Simulation summary

When Be4TeO7 (F-43m, no. 216) is calculated with GGA-PBEsol, the lowest Γ-point phonon frequency excluding acoustic modes (imaginary reported as negative) is 161.7 cm-1, the ⟨ε_∞⟩ is 3.389, the long-wavelength refractive index n_∞ averaged over polarisation directions is 1.841 and the refractive index difference n_e − n_o is 0.000.

When ZrTaC2 (P4/mmm, no. 123) is calculated with GGA-PBE, the volume per atom is 12.0 A^3/atom.

We ran HSEsol on MgLiP (P-62m, no. 189) and found that its theoretical min. direct gap is 1.227 eV.

When InGaP2 (P63mc) (at 2 GPa) is calculated with GGA-PBEsol, the a-axis lattice constant is 3.854 angstrom, the unit-cell edge length c is 12.78 angstrom, the theoretical density is 4.978 g cm⁻³, the mean nearest-neighbor separation is 2.382 angstrom and the first-shell ⟨d⟩ at the P site is 2.432 angstrom.